Computed values

- Sc3As2 (Pnma): SG4 D(E) averaged from about 0.4 eV below to about 0.4 eV above EF 0.826 states/eV per atom
- Co2B (I4/mcm), P dopant on a B site (P(B)), 25% P doping: r²SCAN+rVV10 D(E) averaged from about 0.4 eV below to about 0.4 eV above EF 0.756 states/eV per atom, spin polarization around the Fermi energy -65.06 %, total spin magnetic moment of the cell 9.733 Bohr magnetons, largest on-site spin moment 1.323 Bohr magnetons